When tetrakis(dimethylamido)hafnium adsorbed on a full inhibitor layer of diethyl disulfide (bound by Et2S2 → 2 C2H5S*; 2.5 per nm²), less one molecule per cell, on clean (0001) surface of ruthenium (1.57 nm² periodic slab model) is calculated with r2SCAN+rVV10 (remark: not checked against measurements), the molecular adsorption energy (negative if bound) is -1.42 eV.

We ran ωB97M-V//r2SCAN+rVV10 on tetraisopropoxohafnium adsorbed on a full inhibitor layer of aniline (bound by aniline + OH* → C6H6N* + H2O; 4.2 per nm²), less one molecule per cell, on a-HfO2 slab with 6.7 surface OH per nm² (1.19 nm² periodic slab model) (remark: not checked against measurements; crowded by its periodic images; one patch of a glass that a learned potential made) and found that its molecular adsorption energy (negative if bound) is -1.27 eV.

When tetrakis(dimethylamido)hafnium adsorbed on a full inhibitor layer of isopropanol (bound by iPrOH → C3H7O* + ½ H2; 3.4 per nm²), less one molecule per cell, on clean (111) surface of copper (1.48 nm² periodic slab model) is calculated with optB88-vdW//r2SCAN+rVV10 (remark: not checked against measurements), the molecular adsorption energy (negative if bound) is -1.13 eV.

We ran rev-vdW-DF2//r2SCAN+rVV10 on tricarbonyl(trimethylenemethane)ruthenium adsorbed on a full inhibitor layer of (dimethylamino)dimethyl(octyl)silane (bound by SiMe2(nOct)(NMe2) + H* → SiC10H23* + C2H7N; 2.8 per nm²) on amorphous SiO2 with 4.1 OH per nm² (1.45 nm² cell) (remark: not checked against measurements; one patch of a glass that a learned potential made; the slab has a lower form) and found that its molecular adsorption energy (negative if bound) is -0.69 eV.